r2SCAN predicts that orthorhombic CoRuMoW (Pmm2) has an electronic density of states near the Fermi level (within about 0.2 eV) of 1.001 states/eV per atom, an avg. Fermi velocity v_F of 3.711 10⁵ m/s, a direction-averaged Drude plasma frequency of 5.947 eV and a direction-averaged ρλ of 6.705 10⁻¹⁶ Ω m².